First-principles data

B$_{11}$BaCNa (space group No. 44)
functional: diffusion Monte Carlo on cohesion (with LDA's fixed nodes)
cohesive energy by diffusion Monte Carlo: 5.77 eV per atom

FePdW$_{2}$ (space group No. 67)
functional: DFT (r2SCAN)
remark: the magnetic order is undecided
magnetic moment: 0.00 μB per atom

Co$_{6}$Li$_{5}$O$_{22}$Rb$_{2}$TlW$_{4}$ (space group No. 143)
functional: r2SCAN+U
density: 5.06 g/cm³

Ni$_{2}$Y$_{5}$ (space group No. 15)
functional: DFT (r2SCAN)
density: 5.20 g/cm³
energy above competing phases: 6 meV/atom
cohesive energy: 4.50 eV/atom
states at Fermi level: 1.12 per eV per atom

As$_{5}$MoTi$_{2}$ (space group No. 12)
functional: r2SCAN+rVV10
volume: 17.8 Å³ per atom

C$_{2}$Mn$_{2}$TmY (space group No. 115)
functional: DFT (r2SCAN)
volume: 16.1 Å³ per atom

Hf$_{3}$Mn$_{2}$ORu (space group No. 216), double counting: fixed, bands: r2scan, kelvin: 600
functional: r2SCAN+DMFT at 600 K with a fixed double counting
magnetic ions' share of the states at the poorer edge of the gap by DMFT, taken as 0 if there is no gap or a wide band sets it: 0.00 %

Cs$_{4}$I$_{2}$O (space group No. 139)
functional: diffusion Monte Carlo on cohesion (with LDA's fixed nodes)
cohesive energy by diffusion Monte Carlo: 2.73 eV per atom